Computed values

monoclinic Cs4RhO4 [#12]
functional: hybrid DFT (HSE06)
calculated bandgap energy: 2.4 eV

monoclinic W2Co2NiRh [#5]
functional: DFT (r2SCAN)
calculated bandgap energy: 0.0 eV

monoclinic PdAu2Cu2Zn2 [#12]
functional: vdW-DF3-opt2
calculated bandgap energy: 0.0 eV

tetragonal CaHf4Zn5(110) surface [#123], 4.7 Å thin film
functional: hybrid DFT (HSE06)
calculated bandgap energy: 0.0 eV

tetragonal Hf4VGa3 [#140]
functional: hybrid DFT (HSE06)
calculated bandgap energy: 0.0 eV

orthorhombic Co2C(110) surface [#58], 12.2 Å thin film
functional: DFT (PBEsol)
calculated bandgap energy: 0.0 eV

trigonal Cs2FeF6(11-20) surface [#164], 9.1 Å thin film
functional: hybrid DFT (HSE06)
calculated bandgap energy: 1.9 eV

orthorhombic Ti2CoNi3Al10 [#38]
functional: DFT (r2SCAN)
calculated bandgap energy: 0.0 eV